MnPd5As [P4/mmm], Pb substituting for As, 1 in 4 | r2SCAN+rVV10 | DOS within ~0.4 eV of E$_F$ 0.351 states/eV per atom | spin polarization near E$_F$ 18.36 % | total spin magnetic moment of the cell 18.03 μB | maximum local spin moment 4.301 μB
Zr2PtSi2 [C2/m], Ti substituting for Zr, 1 in 14 | HSE06 | DOS within ~0.4 eV of E$_F$ 0.420 states/eV per atom
trigonal TaVN [No. 156], neutral vanadium vacancy (Vac$_{\mathrm{V}}$), simulation box of 27 atoms | PBEsol | DOS within ~0.4 eV of E$_F$ 0.501 states/eV per atom
YRu2Ga2C [P4/mmm] | OFR2 | DOS within ~0.4 eV of E$_F$ 0.448 states/eV per atom
monoclinic Nb$_2$TaMo$_2$W$_4$ [No. 12] | HSE06 | DOS within ~0.4 eV of E$_F$ 0.392 states/eV per atom
orthorhombic PdAl$_2$ [No. 62], Ga-for-Al substitution (GaAl) (10-fold site), substituted fraction x = 1/16 | r2SCAN | DOS within ~0.4 eV of E$_F$ 0.199 states/eV per atom
Ag [Cmcm] | PBEsol | DOS within ~0.4 eV of E$_F$ 0.270 states/eV per atom
rhombohedral HfTa$_2$Nb$_2$ [No. 166] | PBEsol | DOS within ~0.4 eV of E$_F$ 1.363 states/eV per atom
tetragonal BaFeSi$_3$ [No. 107] | PBEsol | DOS within ~0.4 eV of E$_F$ 0.795 states/eV per atom
tetragonal Ti$_2$TaCo$_3$ [No. 123], Hf-for-Ti substitution (HfTi), substituted fraction x = 1/8 | MS-PBEl (remark: doubtful: the cells may be in different spin or electronic states, so their differences needn't come from the stated change) | DOS within ~0.4 eV of E$_F$ 0.718 states/eV per atom | spin polarization near E$_F$ 26.39 % | total spin magnetic moment of the cell 11.31 μB | maximum local spin moment 1.198 μB
trigonal Ag$_2$Zn$_7$ [No. 162], Ni-for-Ag substitution (NiAg), substituted fraction x = 1/6 | r2SCAN | DOS within ~0.4 eV of E$_F$ 0.270 states/eV per atom
tetragonal CoAgCu$_3$ [No. 107], neutral Cu vacancy (VCu) (next to 4 Ag, 4 Co and 4 Cu), simulation box of 25 atoms | r2SCAN+rVV10 (remark: doubtful: the cells may be in different spin or electronic states, so their differences needn't come from the stated change) | DOS within ~0.4 eV of E$_F$ 0.421 states/eV per atom | spin polarization near E$_F$ -35.57 %
trigonal La$_3$NiAl$_5$ [No. 157], neutral Ni antisite on the Al site (NiAl) (9-fold site), simulation box of 27 atoms | AM05 | DOS within ~0.4 eV of E$_F$ 0.674 states/eV per atom
orthorhombic Zr$_5$TiZn$_6$ [No. 65] | r2SCAN+rVV10 | DOS within ~0.4 eV of E$_F$ 0.474 states/eV per atom
trigonal Sr$_3$RuSb$_2$O$_6$ [No. 164] | r2SCAN | DOS within ~0.4 eV of E$_F$ 0.307 states/eV per atom
rhombohedral MgRh$_2$BiO$_6$ [No. 146] | optB86b-vdW | DOS within ~0.4 eV of E$_F$ 0.303 states/eV per atom